Bi2Te3 in R-3m, sheet, 1 layer | DFT (LDA) | ionization potential: 5.56 eV [expt.: Bi2Te3 (R-3m): ionisation energy 5.3 eV (photoemission threshold)]